Simulation summary

PBEsol (partly with r2SCAN force constants) + T-matrix and Boltzmann transport run on ZnTe [F-43m], Mg on Zn's site, neutral, 1e20 defects/cm³ (remark: the same calculation in r2SCAN missed its lab check; the change in the bonds probably reaches beyond the atoms calculated) finished: mean rate of pure mass-difference scattering of phonons by defects at 0.5 THz = 0.010 ns⁻¹, mean rate of pure mass-difference scattering of phonons by defects at 1 THz = 0.26 ns⁻¹, mean rate of pure mass-difference scattering of phonons by defects at 1.5 THz = 3.7 ns⁻¹, mean rate of pure mass-difference scattering of phonons by defects at 2 THz = 10 ns⁻¹
r2SCAN + T-matrix and Boltzmann transport run on Ga1 In1 O4 Zn1 [No. 160], Co-on-Ga substitution, ordered host lattice, charge-neutral defect with 2 unpaired electron spins, N_defect = 1 x 10^20 cm^-3 (remark: this method missed its lab check; leaves out scattering by the defect's spin or reorientation; the real, disordered material conducts heat much less well) finished: mean rate of pure mass-difference scattering of phonons by defects at 1.5 THz = 0.013 ns⁻¹
HSE06 (partly with r2SCAN force constants) + T-matrix and Boltzmann transport run on w-AlN, Ru-on-Al substitution, defect conc. 1E20/cm3, q = -2, 3 unpaired e⁻, excl. free-carrier scattering (remark: the same calculation in r2SCAN missed its lab check on dopants that give free carriers; leaves out scattering by the defect's spin or reorientation) finished: mean rate of pure mass-difference scattering of phonons by defects at 2 THz = 1.2 ns⁻¹, mean rate of pure mass-difference scattering of phonons by defects at 3 THz = 9.2 ns⁻¹, mean rate of pure mass-difference scattering of phonons by defects at 4 THz = 67 ns⁻¹, mean rate of pure mass-difference scattering of phonons by defects at 6 THz = 180 ns⁻¹, mean rate of pure mass-difference scattering of phonons by defects at 8 THz = 60 ns⁻¹, mean rate of pure mass-difference scattering of phonons by defects at 12 THz = 65 ns⁻¹
r2SCAN + T-matrix and Boltzmann transport run on cubic In2O3, Ni-on-In substitution, In site of S6 symmetry, q = -1, 2 unpaired e⁻, no free-carrier scattering, n_d = 1×10²⁰ cm⁻³ (remark: this method missed its lab check on dopants that give free carriers; leaves out scattering by the defect's spin or reorientation) finished: mean rate of pure mass-difference scattering of phonons by defects at 0.5 THz = 0.0037 ns⁻¹, mean rate of pure mass-difference scattering of phonons by defects at 1 THz = 0.057 ns⁻¹, mean rate of pure mass-difference scattering of phonons by defects at 1.5 THz = 0.29 ns⁻¹, mean rate of pure mass-difference scattering of phonons by defects at 2 THz = 0.98 ns⁻¹, mean rate of pure mass-difference scattering of phonons by defects at 3 THz = 9.7 ns⁻¹, mean rate of pure mass-difference scattering of phonons by defects at 4 THz = 22 ns⁻¹
r2SCAN + T-matrix and Boltzmann transport run on 3C-SiC [No. 216], Cl-on-C substitution, q = +2, S = 1/2, n_def = 1 × 10²⁰ cm⁻³, no scattering by free electrons or holes (remark: this method missed its lab check on dopants that give free carriers; leaves out scattering by the defect's spin or reorientation) finished: mean rate of pure mass-difference scattering of phonons by defects at 2 THz = 0.048 ns⁻¹, mean rate of pure mass-difference scattering of phonons by defects at 3 THz = 0.27 ns⁻¹, mean rate of pure mass-difference scattering of phonons by defects at 4 THz = 1.0 ns⁻¹, mean rate of pure mass-difference scattering of phonons by defects at 6 THz = 8.7 ns⁻¹, mean rate of pure mass-difference scattering of phonons by defects at 8 THz = 44 ns⁻¹, mean rate of pure mass-difference scattering of phonons by defects at 12 THz = 22 ns⁻¹
r2SCAN + T-matrix and Boltzmann transport run on C [Fd-3m], I on C's site, charge +2, 1 unpaired electron, no free-carrier scattering, 1e20 defects/cm³ (remark: this method missed its lab check on dopants that give free carriers; leaves out scattering by the defect's spin or reorientation) finished: mean rate of pure mass-difference scattering of phonons by defects at 4 THz = 7.6 ns⁻¹, mean rate of pure mass-difference scattering of phonons by defects at 6 THz = 160 ns⁻¹, mean rate of pure mass-difference scattering of phonons by defects at 8 THz = 820 ns⁻¹, mean rate of pure mass-difference scattering of phonons by defects at 12 THz = 99 ns⁻¹, mean rate of pure mass-difference scattering of phonons by defects at 16 THz = 59 ns⁻¹, mean rate of pure mass-difference scattering of phonons by defects at 24 THz = 76 ns⁻¹
PBEsol (partly with r2SCAN force constants) + T-matrix and Boltzmann transport run on zinc-blende GeSi, Co-on-Si substitution, ordered approximant, 1×10²⁶ neutral defects/m³, unpaired electrons per defect: 1 (remark: the same calculation in r2SCAN missed its lab check; leaves out scattering by the defect's spin or reorientation; rough, as its electronic state depends on the k-points; the real, disordered material conducts heat much less well) finished: mean rate of pure mass-difference scattering of phonons by defects at 0.5 THz = 0.0022 ns⁻¹, mean rate of pure mass-difference scattering of phonons by defects at 1 THz = 0.040 ns⁻¹, mean rate of pure mass-difference scattering of phonons by defects at 1.5 THz = 0.27 ns⁻¹, mean rate of pure mass-difference scattering of phonons by defects at 2 THz = 1.9 ns⁻¹, mean rate of pure mass-difference scattering of phonons by defects at 3 THz = 10 ns⁻¹, mean rate of pure mass-difference scattering of phonons by defects at 4 THz = 6.1 ns⁻¹